At the r2SCAN ΔSCF level, an O atom (neighbours Ga at 1.79 Å (which has 4 O), Zn at 1.90 Å (4 O), In at 2.15 Å (6 O)) in amorphous InGaZnO4 (cooled at 3 K/ps) (defect-free, quenched sample 5) (remark: not checked against measurements; a learned potential made the glass) shows a XPS chemical shift ΔEb of the O 1s level relative to its mean in the defect-free film of 0.11 eV.